bare monoclinic HfO2(-111), surface Hf atom (bonded to 6 O, and to F of the adsorbate; 0.8 Å below the adsorbate-free surface's top heavy atom) beside intact adsorbed MoF6, coverage 0.76 per nm² by HSE06 ΔSCF on r²SCAN+rVV10 geometries (remark: its lab check passed, but had no case like this; at best metastable, as a reacted form is lower; less sure for a transition metal in a compound) → Hf 4f7/2 binding energy shift relative to the substrate peak -0.03 eV